DFT results

r2SCAN run on Mg5Bi (Cmmm) finished: nearest-neighbour spacing d(Mg–Mg) = 3.13 Å, distance between the nearest magnesium and bismuth atoms = 3.17 Å
r2SCAN run on LaAu₅Ga₂ (Immm, No. 71) finished: distance between the nearest gold and gallium atoms = 2.50 Å, distance between the nearest lanthanum and gold atoms = 3.35 Å
r2SCAN run on TmRh2Ge2 (I4/mmm) finished: distance between the nearest rhodium and germanium atoms = 2.43 Å, distance between the nearest thulium and germanium atoms = 3.14 Å
r²SCAN+U+rVV10 run on K₂WCl₄F₂ (C2/m, No. 12) finished: distance between the nearest tungsten and fluorine atoms = 1.94 Å, distance between the nearest tungsten and chlorine atoms = 2.41 Å, distance between the nearest potassium and fluorine atoms = 2.70 Å
r2SCAN run on Ca₂RhGe₂ (P4/mbm, No. 127) finished: nearest-neighbour spacing d(Ge–Ge) = 2.56 Å, distance between the nearest rhodium and germanium atoms = 2.61 Å, distance between the nearest calcium and germanium atoms = 2.90 Å
r2SCAN run on MgZn2-type TmTc₂ finished: nearest-neighbour spacing d(Tc–Tc) = 2.57 Å, distance between the nearest thulium and technetium atoms = 3.11 Å
r2SCAN run on Sm(CN₂)Cl (P2₁/m, No. 11) finished: distance between the nearest carbon and nitrogen atoms = 1.21 Å, distance between the nearest samarium and nitrogen atoms = 2.47 Å, distance between the nearest samarium and chlorine atoms = 2.92 Å
r²SCAN+rVV10 run on Rb6AuBr5 (C2/m) finished: distance between the nearest rubidium and bromine atoms = 3.41 Å, distance between the nearest rubidium and gold atoms = 3.44 Å
r2SCAN run on Li₆Ge₂O₇ (P2₁/c, No. 14) finished: distance between the nearest germanium and oxygen atoms = 1.73 Å, distance between the nearest lithium and oxygen atoms = 1.85 Å
r2SCAN run on Y₄Rh₇Ga₆ (Im-3m, No. 229) finished: distance between the nearest rhodium and gallium atoms = 2.58 Å, distance between the nearest yttrium and rhodium atoms = 2.96 Å
r2SCAN run on Ag₅SF₄ (I4/m, No. 87) finished: distance between the nearest silver and fluorine atoms = 2.26 Å, distance between the nearest silver and sulfur atoms = 2.46 Å
r2SCAN run on Ag3GaAl3 (P63/m) finished: distance between the nearest silver and aluminum atoms = 2.75 Å, distance between the nearest silver and gallium atoms = 2.80 Å
r²SCAN+rVV10 run on Cs₂SnAs₂S₆ (P-3m1, No. 164) finished: distance between the nearest arsenic and sulfur atoms = 2.25 Å, distance between the nearest tin and sulfur atoms = 2.58 Å, distance between the nearest cesium and arsenic atoms = 3.60 Å
r2SCAN run on Ba₇EuIr₂O₁₂ (R32, No. 155) finished: distance between the nearest iridium and oxygen atoms = 2.08 Å, distance between the nearest europium and oxygen atoms = 2.39 Å, distance between the nearest barium and oxygen atoms = 2.59 Å
r2SCAN run on Sr₅CaAu₆ (Immm, No. 71) finished: distance between the nearest calcium and gold atoms = 3.18 Å, distance between the nearest strontium and gold atoms = 3.22 Å
r2SCAN run on YMgPtZn (F-43m) finished: distance between the nearest magnesium and platinum atoms = 2.92 Å, distance between the nearest yttrium and zinc atoms = 2.92 Å